r2SCAN gives rhombohedral scandium fluoride (R-3c) an electron occupation of the 3d subshell per scandium atom of 1.0, a scandium 3d band centre (filled states only, valence band top at zero) of -1.98 eV, an electron occupation of the 2p subshell per fluorine atom of 5.6 and a fluorine 2p band centre (filled states only, valence band top at zero) of -1.23 eV.
r2SCAN predicts that tetragonal Cu2Ni9Y (P4/mbm) has an avg. Bader vol. (Y) of 14.0 Å3, an avg. Bader vol. (Ni) of 11.9 Å3 and an avg. Bader vol. (Cu) of 12.4 Å3.
r2SCAN predicts that NbCuAuZn (P4mm) has an interband ε2 at 0.5 eV of 60, an interband ε2 at 0.75 eV of 41, an interband ε2 at 1 eV of 46, an interband ε2 at 1.25 eV of 25, an interband ε2 at 1.5 eV of 15 and an interband ε2 at 2 eV of 13.
r2SCAN predicts that o-lithium manganese(III) oxide has a mean Mn spin magnetic moment including the spin polarization it induces of 3.89 μ_B.